First-principles data

1. monoclinic HfO2 (P21/c), vacancy of O, charge -1, spin 1/2, on the O site with 4 Hf at a mean 2.20 Å, about C1 symmetry: PBEsol on HSE06 geometries total hafnium spin population 0.69 electrons, total oxygen spin population 0.31 electrons
2. ordered Hf0.5Zr0.5O2 (Pc, monoclinic), nitrogen interstitial, polar orthorhombic phase, Hf and Zr in alternate (001) planes, charge -2, spin 1/2, about C1 symmetry: PBEsol on HSE06 geometries (remark: this charge is never the stable one) total hafnium spin population 0.07 electrons, total nitrogen spin population 0.57 electrons, total oxygen spin population 0.35 electrons, total zirconium spin population 0.01 electrons